r2SCAN+rVV10 shifted to the HSE06 gap predicts that Rb3S8SnY3 (R-3m, no. 166) has a real part of the refractive index at 589 nm with the electric field perpendicular to c of 2.34 and a refractive index nc at 589 nm of 2.19.
DFT-r2SCAN predicts that YNiIn5 (P4/mmm) has a distance between the nearest nickel and indium atoms of 2.71 Å, a minimum In–In interatomic distance of 2.90 Å and a distance between the nearest yttrium and indium atoms of 3.22 Å.
DFT-HSE06 predicts that Lu2MoO6 (I-42m) has a calculated band gap Eg of 4.9 eV.
DFT-r2SCAN gives Ba2Fe4CP3 (Amm2) a plasma energy ħω_p of 1.45 eV, an RMS Fermi velocity of 2.10 ×10⁵ m/s, a resistivity–mean free path product (ρλ) of 53.4 ×10⁻¹⁶ Ω m², a minimum unscreened plasma frequency of 0.92 eV, a maximum plasma frequency of 2.10 eV and a product of resistivity and electron mean free path along the most favourable axis of 26.2 ×10⁻¹⁶ Ω m².
r2SCAN+U+rVV10 predicts that KCuBr3 (P21/c) has a formation energy from the elements of -1.1 eV atom⁻¹.
r2SCAN+rVV10 predicts that anti-Ruddlesden-Popper OSb2Sr4 (I4/mmm, no. 139) has a bulk elastic modulus of 45 GPa.
DFT-r2SCAN predicts that the 193Ir Mössbauer spectrum of Ir9NiTi2 (P4/mmm, no. 123) has an average isomer shift relative to Ir metal of 0.60 mm/s.
DFT-HSE06 predicts that CeNaS4Zr (Imma, no. 74) has a calculated smallest direct band-gap energy Eg,dir of 1.85 eV.
DFT-r2SCAN predicts that YPt3Si (I4mm) has a Vzz(Y) of 4.30 ×10²¹ V/m², a ηQ(Y) of 0.00, a Vzz(Si) of -3.15 ×10²¹ V/m² and a ηQ(Si) of 0.00.
DFT-r2SCAN predicts that Hf2Nb4C3P3 (C2/c) has a centroid of the occupied P 3p PDOS (EF = 0) of -3.94 eV.
DFT-r2SCAN predicts that SrAgZnAl2 (Imm2) has a resistivity × MFP, worst axis of 13.4 ×10⁻¹⁶ Ω m².
r2SCAN+rVV10 predicts that SnF4 (P21/c) has a mh* along b of 6.7 mₑ, a mh at 10° to the (100) plane normal of 7.8 mₑ and a mh* (10° from c) of 14 mₑ.
DFT-r2SCAN gives Ca4HgCdPb2 (R-3m) a CIE L* of 83, a CIE a* of 3, a CIELAB yellow-blue coordinate b* of 12 and a C* of 12.
r2SCAN+U gives AgCoO4P (I-4, no. 82) an average cobalt spin moment with its induced spin polarisation included of 3 μ_B.
DFT-r2SCAN predicts that Cu2HfSeS2 (C2/m) has a C44 of 10.0 GPa, a C55 of 38.0 GPa, a C66 of 23.6 GPa, a C15 of 15.6 GPa, a C25 of 14.0 GPa and a C35 of 17.9 GPa.
r2SCAN+U predicts that BaCCoF2O3 (P6_3, no. 173) has an electron DOS mass mde of 15 mₑ, an effective density of states in the conduction band at 300 K of 1.4e+21 cm^-3, an E(next same-spin CB) − E(lowest CB) of 0.00 eV, a mh* of 18 mₑ, a valence-band density-of-states effective mass of 18 mₑ and a hole effective density of states (Nv) at 300 K of 1.9e+21 cm^-3.
DFT-r2SCAN gives Ir5RhTi2 (Pbam, no. 55) a density of states at the Fermi energy of 0.72 per eV per atom.
DFT-r2SCAN gives NSnTi2 (P6_3/mmc, no. 194) a density of states at the Fermi energy including spin-orbit interaction of 0.71 per eV per atom.
DFT-r2SCAN predicts that HfRh2Zn (P4/mmm, no. 123) has a formation energy from the elements of -0.9 eV atom⁻¹.
r2SCAN+rVV10 gives BiSb3Se6 (P2_1/m, no. 11) a C11 of 56.2 GPa, a C12 of 24.6 GPa, a C13 of 24.0 GPa, a C22 of 79.7 GPa, a C23 of 15.2 GPa and a C33 of 31.6 GPa.
DFT-r2SCAN gives Cs2LaO12U3 (R-3m, no. 166) a calculated band gap Eg of 0.0 eV.
r2SCAN+U shifted to the HSE06 gap gives MgO4Ti2 (P1, no. 1) a static refractive index n(0) of 2.15, an ε∞ of 4.63, a real part of the complex refractive index at 589 nm of 2.50, a double refraction at long wavelengths of 0.140, a birefringence at 589 nm of 0.354 and a direct absorption edge (α = 1 μm⁻¹) of 2.18 eV.
DFT-HSE06 gives AtCu (I4/m, no. 87) a calculated smallest direct band-gap energy Eg,dir of 1.21 eV, a calculated Eg (with SOC) of 0.73 eV and a calculated SOC-corrected minimum direct gap of 0.73 eV.
DFT-r2SCAN predicts that Sc2Pt2Ga (Immm) has a magnitude of CQ(Ga) of 47.8 MHz and a highest nuclear quadrupole resonance frequency of gallium of 25.3 MHz.